Compound, Symmetry, System, Theory, Surface energy σ [J m⁻²]
monoclinic La2Si2O7(010) surface, C2/m, terminated by La over 2 O, DFT-r2SCAN, 1.1
monoclinic ZrSeS2(101) surface, P2_1/m, terminated by S over Se, r2SCAN+rVV10, 0.4
orthorhombic TiNiIrPt(001) surface, Pmmm, terminated by half a plane of NiPt over TiIr, DFT-r2SCAN, 2.8
LaY3Se6, P21/m, "(30-1) surface, ending in Se over 2 Se", r2SCAN+rVV10, 0.7